First-principles data

Sc5Pt9Si7 (P-6) by r2SCAN meta-GGA => imaginary part of the interband dielectric function at 0.5 eV 21, imaginary part of the interband dielectric function at 0.75 eV 16, imaginary part of the interband dielectric function at 1 eV 16, imaginary part of the interband dielectric function at 1.25 eV 23, imaginary part of the interband dielectric function at 1.5 eV 22, imaginary part of the interband dielectric function at 2 eV 24
ordered MgHf0.5Zr4.5 (P4/mmm, #123) by r2SCAN meta-GGA => imaginary part of the interband dielectric function at 3 eV 15, imaginary part of the interband dielectric function at 5 eV 6.1
NiPtZnAl (F-43m) by r2SCAN meta-GGA => imaginary part of the interband dielectric function at 3 eV 8.6, imaginary part of the interband dielectric function at 5 eV 6.3
Mg2Rh3Ge (P-3m1) by r2SCAN meta-GGA => imaginary part of the interband dielectric function at 3 eV 12, imaginary part of the interband dielectric function at 5 eV 7.4
CaYMg14 (P-6m2, #187) by r2SCAN meta-GGA => imaginary part of the interband dielectric function at 0.5 eV 213, imaginary part of the interband dielectric function at 0.75 eV 86, imaginary part of the interband dielectric function at 1 eV 49, imaginary part of the interband dielectric function at 1.25 eV 39, imaginary part of the interband dielectric function at 1.5 eV 26, imaginary part of the interband dielectric function at 2 eV 9.7
CuAl (Pm-3m, #221) by r2SCAN meta-GGA => imaginary part of the interband dielectric function at 0.5 eV 32, imaginary part of the interband dielectric function at 0.75 eV 46, imaginary part of the interband dielectric function at 1 eV 61, imaginary part of the interband dielectric function at 1.25 eV 51, imaginary part of the interband dielectric function at 1.5 eV 51, imaginary part of the interband dielectric function at 2 eV 37
ZnAl5 (Cm) by r2SCAN meta-GGA => imaginary part of the interband dielectric function at 3 eV 4.1, imaginary part of the interband dielectric function at 5 eV 0.98
La2MgPd3As4 (P-4m2) by r2SCAN meta-GGA => imaginary part of the interband dielectric function at 3 eV 14, imaginary part of the interband dielectric function at 5 eV 7.4
TiAu9 (C2/m, #12) by r2SCAN meta-GGA => imaginary part of the interband dielectric function at 3 eV 9.6, imaginary part of the interband dielectric function at 5 eV 5.7
CsCl-type NpTe by r2SCAN+rVV10 => imaginary part of the interband dielectric function at 0.5 eV 19, imaginary part of the interband dielectric function at 0.75 eV 13, imaginary part of the interband dielectric function at 1 eV 11, imaginary part of the interband dielectric function at 1.25 eV 11, imaginary part of the interband dielectric function at 1.5 eV 11, imaginary part of the interband dielectric function at 2 eV 7.2
Rh5Al2As (Pbam, #55) by r2SCAN meta-GGA => imaginary part of the interband dielectric function at 3 eV 13, imaginary part of the interband dielectric function at 5 eV 7.3
Mg2Au4ZnIn (R-3m, #166) by r2SCAN meta-GGA => imaginary part of the interband dielectric function at 3 eV 4.3, imaginary part of the interband dielectric function at 5 eV 3.6
Sc2FeGeC (P4/mmm) by r2SCAN meta-GGA => imaginary part of the interband dielectric function at 3 eV 15, imaginary part of the interband dielectric function at 5 eV 8.2
Ni4Pt5Zn (P4/mmm, #123) by r2SCAN meta-GGA => imaginary part of the interband dielectric function at 0.5 eV 84, imaginary part of the interband dielectric function at 0.75 eV 51, imaginary part of the interband dielectric function at 1 eV 36, imaginary part of the interband dielectric function at 1.25 eV 29, imaginary part of the interband dielectric function at 1.5 eV 30, imaginary part of the interband dielectric function at 2 eV 20
Y3BiP2 (P-3m1, #164) by r2SCAN+rVV10 => imaginary part of the interband dielectric function at 0.5 eV 16, imaginary part of the interband dielectric function at 0.75 eV 7.8, imaginary part of the interband dielectric function at 1 eV 6.0, imaginary part of the interband dielectric function at 1.25 eV 7.6, imaginary part of the interband dielectric function at 1.5 eV 7.9, imaginary part of the interband dielectric function at 2 eV 12
La4NiAl12 (Im-3m, #229) by r2SCAN meta-GGA => imaginary part of the interband dielectric function at 3 eV 16, imaginary part of the interband dielectric function at 5 eV 7.9